crystal & space group & case & theory & result \\
\hline
BaMgO2 & Pmma & - & DFT-PBEsol & calculated bandgap energy 0.00 eV \\
Ti$_{3}$Rh$_{5}$ & P4/mmm & - & hybrid DFT (HSE06) & formation energy from the elements -0.85 eV/atom \\
ScAgS$_{2}$ & C2 & - & DFT (r2SCAN) & conduction-band effective mass 0.75 m_e \\
AgMnInTe$_{3}$ & P1 & biaxially strained by +3% in the (100) plane & r2SCAN+rVV10 & magnetic moment 0.00 Bohr magnetons per atom \\
LaMg6Al2 & P4/mmm & - & DFT-PBEsol & bulk elastic modulus 46 GPa \\
Pd$_{2}$B & Pnnm & biaxially strained by -3.6% in the (100) plane & optB88-vdW & frequency of the lowest Γ-point optical mode (negative values denote imaginary frequencies) 96.54 cm^-1 \\
Mg2Cd3S4Se & Imm2 & - & DFT (r2SCAN) & conduction-band effective mass 0.21 m_e \\
Mg$_{4}$CdZnO$_{6}$ & C2/m & - & DFT-PBEsol & transverse sound velocity v$_{t}$ of the polycrystalline aggregate 4.063 km s⁻¹; Θ$_{D}$ (elastic) 624.0 K \\